Crystal & Symmetry & Case & Functional & Remark & Result & measured \\
\hline
CuPt-ordered Ga2PAs & R3m & (11-20) surface, 6.0 Å film & r2SCAN & - & E$_{vac}$ − E$_{VBM}$ 5.47 eV & - \\
rhombohedral cadmium tin antimonide (CdSnSb$_2$) & R3m & - & PBE & without LO-TO splitting & ω$_{max}$(Γ) 174 1/cm & - \\
monoclinic GeSi$_4$C & Cm & - & PET-MAD-S 1.6 (machine-learned potential) & - & lowest q = 0 optical phonon frequency ν$_{opt}$ (minus sign if imaginary) 137.6 1/cm & - \\
Al3GaP4 & Cm & - & PBEsol & - & theoretical energy band gap 1.55 eV & - \\
chalcopyrite CuInSe$_2$ & I$\bar{4}$2d & substitutional Al impurity at the In site, substitution level 1/8 & PBE+D3 & - & theoretical occupied-unoccupied gap 0.000 eV & - \\
Au & Fm-3m & (111) surface, 7.1 Å film & r²SCAN+D3(BJ) & doubtful: it includes the strain energy of another functional's geometry & specific surface energy 1.22 J m⁻² & Au (fcc, Fm-3m): mean surface energy 1.4 J/m² (solid surface tension) \\
monoclinic ruthenium nickel germanide (RuNiGe$_2$) & P2$_1$ & - & PET-OMat-S (machine-learned potential) & - & polycrystalline shear modulus in the Voigt-Reuss-Hill approximation 61.11 GPa; E$_{VRH}$ 161.8 GPa; Poisson's ratio (Voigt–Reuss–Hill average) 0.324; polycrystalline P-wave velocity 5.050 km s⁻¹; v$_t$ (polycrystal) 2.578 km s⁻¹; Θ$_D$ (elastic) 358.8 K & - \\
trigonal GeSSe & P3m1 & free-standing 2D crystal, 2 monolayers & r2SCAN & - & theoretical energy band gap 0.17 eV & - \\
(11$\bar{2}$0) 2H-SiC surface & P6$_3$mc & hydrogen-terminated film, 9.2 Å thick & MS2 & doubtful: it includes the strain energy of another functional's geometry & surface energy referenced to the bulk and molecular H$_2$ -0.159 J m⁻² & - \\
monoclinic Pt$_4$GeSi$_3$ & Pm & - & MACE-MPA-0 (machine-learned potential) & - & heat of formation -0.64 eV atom⁻¹ & - \\
orthorhombic lead tin selenide (Pb$_2$SnSe$_3$) & Immm & (100)-oriented surface, slab thickness = 8.5 Å & PBE & - & E$_{vac}$ − E$_{VBM}$ 4.47 eV & - \\
tetragonal gold tungsten sulfide (Au$_2$WS$_4$) & P$\bar{4}$2m & - & PBE+D3(BJ) & - & c$_{13}$ 8.53 GPa; c$_{33}$ 31.01 GPa; c$_{44}$ 8.79 GPa; Poisson's ratio (Voigt–Reuss–Hill average) 0.259 & - \\